{"compound": "NbW₃S₇Se", "space_group": "No. 8", "system": "neutral sulfur interstitial, 24-atom cell", "method": "vdW-DF3-opt1", "remark": "doubtful: the cells may differ in a second way, such as a distortion that only some of them made, so their differences needn't come from the stated change", "DOS near EF (about ±0.4 eV) [states/eV per atom]": 0.235}